DFT results

r2SCAN meta-GGA gives Hf3Si2 (space group P4/mbm) a modulus of elasticity in shear of 105 GPa and a Young's modulus of 256 GPa.
r2SCAN+rVV10 gives ordered Hf0.5Zr0.5Se0.5S2.5 (space group #6) a heat of formation of -1.39 eV/atom.
r2SCAN meta-GGA gives CeThN2 (space group #166) a computed band gap of 0.00 eV.
r2SCAN+U gives Li4Ni3Ti3Nb2O16 (space group #8) a maximum atomic magnetic moment μ_max of 1.67 μ_B, a volume magnetization μ0M of 0.00 T and a FM stabilisation energy against the most favourable competing order of -3 meV per magnetic atom.